amorphous indium gallium zinc oxide with an atomic ratio of In:Ga:Zn = 3:1:1, O atom (bonded to 1 Ga and 2 Zn; 2.97 Å from the defect) at an O vacancy (charge +2; the missing O was bonded to 2 In and 1 Zn; nearest metals In at 2.6 Å, In at 2.6 Å, Zn at 2.9 Å, Ga at 3.1 Å and In at 3.5 Å) by r²SCAN (remark: such values missed their lab check; a learned potential made the glass; includes a lasting rearrangement of the glass; the sign means little, as η is near 1) -> oxygen-17 quadrupolar coupling C_Q -4.36 MHz, EFG asymmetry parameter η 0.93
gas-phase dissociation HfCp2Br⁻ → HfCp2⁻ + Br by ωB97M-V//ωB97X-D3(BJ) (remark: not checked against measurements) -> 0 K dissociation energy 5.16 eV
unimolecular decomposition of GeCl₂(OH)₂(g) to GeCl(OH)₂(g) and Cl(g) by r2SCAN-D4//ωB97X-D3(BJ) (remark: not checked against measurements) -> BDE at 0 K 3.88 eV
free pair of neutral carbon and scandium atoms, different orbitals for different spins, lowest state found by scalar-relativistic r2SCAN -> mean-square total spin ⟨S²⟩ at a distance of 1.4 Å 0.75, mean-square total spin ⟨S²⟩ at a distance of 1.5 Å 0.76